DFT results

Compound	Space group	System	Theory	Remark	Result
TiAl	Cmmm	-	rev-vdW-DF2	-	volume 16.1 Å³/atom
Hf2ZrV	No. 44	(001) in-plane biaxial strain of -0.5%	PBE	-	longest Hf–neighbour distance in the first coordination sphere 3.462 Å; strain component in the direction normal to (001) 0.676 %
Ba3Ti2SnO9	No. 65	-	SevenNet-0 (machine-learned potential)	-	heat of formation -2.83 eV per atom
ZrPtS2Se2	-	sheet, +1.5% uniaxial strain in its plane, at right angles to a shortest lattice vector	GFN1-xTB (tight binding)	-	calculated bandgap energy 0.57 eV
PbB2SnO6	No. 148	-	r2SCAN	doubtful: it includes the strain energy of another functional's geometry	heat of formation -2.18 eV per atom
tungsten ditelluride	-	two-dimensional crystal, isotropic in-plane strain of +1%	optB86b-vdW	-	EA 3.87 eV
SrCaSn2O6	No. 123	-	PBEsol	-	CBM effective mass 0.21 m_0
CuBiSe2	Pmmn	+0.8% biaxial strain in the (010) plane	PBE+D3	-	N(E) within ~0.2 eV of EF 0.235 states/eV per atom